Calculated properties

* thorium manganese silicide Th2MnSi5 (Amm2): DFT-r2SCAN magnetization M 0.00 μ_B/atom
* beryllium silicate (Be2SiO4) (I-4): DFT-PBE formation enthalpy -2.65 eV atom⁻¹ [experiment: Be2SiO4 (phenacite, R-3): formation enthalpy = -2149.3 kJ/mol (298 K)]
* Mn4AsCl5 (P2/m): r²SCAN+U+rVV10 largest atom-resolved magnetic moment 4.26 μB, μ_0M_s 0.00 T, magnetic energy difference ΔE = E_other − EFM (lowest-energy other order) -129.1 meV per magnetic atom
* thallium bismuth selenide (TlBiSe2) (R-3m): HSEsol formation enthalpy -0.45 eV atom⁻¹
* potassium silver oxide KAgO2 (Pmmm): DFT-HSE06 calculated VBM–CBM gap 2.26 eV
* lithium zinc tungsten oxide Li2Zn2W3O12 (P1): DFT-HSE06 calculated VBM–CBM gap 5.16 eV
* TlSbSe2 (P-1): DFT-HSE06 calculated Eg^dir 1.43 eV, calculated band gap with SOC 1.27 eV [experiment: TlSbSe2 (monoclinic, P21): band gap = 0.82 eV (single crystal)]
* manganese molybdenum oxide MnMo2O7 (Pnnm): r²SCAN+U average volume per atom 20.4 A^3/atom
* Au7P10I (P-62m): DFT-r2SCAN mass density 7.96 g cm⁻³, energy relative to competing phases 15 meV/atom, cohesive energy 3.46 eV atom⁻¹
* Si2O3Cl2 (P321): r²SCAN+rVV10 E_exf 5.1 meV/Å²
* Zn2AlAsN4 (I-4): r²SCANh magnetization M 0.00 μ_B/atom
* gadolinium antimonide GdSb2 (Cmce): r²SCAN+rVV10 shear modulus G 34 GPa, modulus of elasticity 87 GPa
* Li2In2GeSe6 (Cc), gap: G0W0, wavelength: 589, thickness: 500: G0W0@r²SCAN calculated G₀W₀ quasiparticle gap to which the spectrum is aligned 2.71 eV [experiment: band gap = 2.3 eV]
* CsAgCd2P2 (C2/m): r²SCAN+rVV10 magnetization M 0.00 μ_B/atom
* calcium nickel arsenide CaNi2As2 (I4/mmm): DFT-r2SCAN magnetization M 0.00 μ_B/atom
* titanium(III) chloride (TiCl3) (P-62c): r²SCAN+rVV10 magnetization M 0.00 μ_B/atom
* PbRb2Br2Cl4 (I4/mmm): DD-r²SCANH with spin-orbit coupling calculated VBM–CBM gap 2.71 eV
* potassium indium fluoride K3InF6 (P2_1/c): DFT-PBE mass density 3.07 g cm⁻³, energy relative to competing phases -38 meV/atom, cohesive energy 3.93 eV atom⁻¹
* MnPtBe2 intermetallic (Fm-3m): DFT-PBE largest atom-resolved magnetic moment 2.95 μB, μ_0M_s 0.82 T, absolute DOS spin polarization at EF 27 %, magnetic energy difference ΔE = E_other − EFM (lowest-energy other order) 61 meV per magnetic atom
* Na2LiBN2 (P42/mnm): DFT-r2SCAN magnetization M 0.00 μ_B/atom
* TlMnFeS3 (Pmm2): DFT-r2SCAN largest atom-resolved magnetic moment 3.96 μB, μ_0M_s 0.00 T, magnetic energy difference ΔE = E_other − EFM (lowest-energy other order) -340.8 meV per magnetic atom
* sodium calcium chromium oxide NaCaCrO3 (Fddd): r²SCAN+U mass density 4.07 g cm⁻³, energy relative to competing phases 97 meV/atom
* calcium manganese arsenide CaMn2As2 (I4/mmm): DFT-r2SCAN largest atom-resolved magnetic moment 3.81 μB, μ_0M_s 0.00 T, magnetic energy difference ΔE = E_other − EFM (lowest-energy other order) -393 meV per magnetic atom
* iron osmium telluride FeOsTe4 (P2/m): DFT-r2SCAN calculated Eg^dir 1.01 eV